formula; symmetry; system; method; result
LaZr2NiN4; Cmcm; substitutional Zn on the Ni site (ZnNi), 1 of 4 replaced; DFT-PBEsol; density of states within about 0.4 eV of the Fermi level 0.333 states/eV per atom
Mg14MnBi; P-6m2; neutral Mn on the Mg site (MnMg) (next to 10 Mg and 2 Mn), 32 atoms/cell; DFT-r2SCAN; "mean outward shift of the defect site's first shell of neighbours -0.039 Å; largest shift of a host atom 0.085 Å"
CdS; Cm; substitutional Hg on the Cd site (HgCd) (site 6 of 6), 1 of 18 replaced; DFT-r2SCAN; "lattice constant a 7.207 Å; lattice constant b 4.161 Å; lattice constant c 20.49 Å; mean distance from the doped site to its 4 nearest neighbours 2.568 Å; change in volume per atom 0.155 %"
MgMnPd6; I4mm; -; v2-sregTM; theoretical band gap 0.0 eV
Pt3TiTeSe7; Cm; 2D sheet, N = 2 layers; r2SCAN+rVV10; cleavage energy 0.3 J/m²
Fe4IrAl5; P4/mmm; (110) surface, 6.1 Å film; DFT-PBEsol; "density of states within about 0.2 eV of the Fermi level 1.052 states/eV per atom; spin polarisation near the Fermi level -60.70 %; largest spin moment on one atom 1.823 μB"
NpTe; Pm-3m; -; DFT-PBEsol; "lattice constant a 3.694 Å; density 12.01 g/cm³; mean distance to the nearest neighbour 3.199 Å; shortest distance between two atoms 3.199 Å"
TlCdInBr6; -; thin film exposing the (11-20) face, approximately 10 Å thick, with Cl on the outermost Br sites; DFT-HSE06; theoretical smallest direct gap 4.035 eV